First-principles data

Crystal	Space group	Method	Remark	Mixing enthalpy with respect to Cmme CsCuCdSe2 and Cmme CsCuCdS2 [meV per atom]
ordered CsCuCdSe0.5S1.5	Cm, #8	r2SCAN	doubtful: the cell and its end members may not have kept one structure	1.538